Computed values

short-circuited Cu(111)/Pca2_1-HfO$_{2}$(001)/Cu(111) heterostructure, 8 cation planes thick, fcc Cu strained to fit the film, abrupt single-domain model, polarization counted from cubic fluorite; r²SCAN+rVV10 (remark: not checked against measurements); bulk-averaged out-of-plane polar cation–anion offset Δz$_{bulk}$ 0.29 Å